DFT-r2SCAN run on SrCaAg4 (Imm2) finished: real part of the dielectric function at 633 nm = -11, imaginary relative permittivity (2nk) at 633 nm = 15
DFT-r2SCAN run on Au12Zn3In (P4/mmm) finished: real part of the dielectric function at 633 nm = -9.7, imaginary relative permittivity (2nk) at 633 nm = 8.1